Formula  Space group  Method  Remark  Bulk modulus [GPa]
HfSiGe2  Pm  PET-OMat-S (machine-learned potential)  doubtful  84
Ta3NbC2  P2_1/m  MACE-MPA-0 (machine-learned potential)  -  283
Ru3CoNi8  Pmmm  PET-OMat-S (machine-learned potential)  -  199
GaAlN2  P3m1  SevenNet-l3i5+D3(BJ) (machine-learned potential)  -  191